Simulation summary

Within r2SCAN with HSE06 band edges, an antimony substitutional on selenium in Na$_{2}$Se$_{3}$ (Pnma, orthorhombic) (Wyckoff position 4c at (0.38, 0.25, 0.2), growth conditions giving the defect its lowest formation energy) is found to have an E$_{form}$ at the VBM (q = +1) of 0.88 eV, an E$_{form}$ at the VBM (q = 0) of 1.24 eV and an E$_{form}$ at the VBM (q = -1) of 2.45 eV.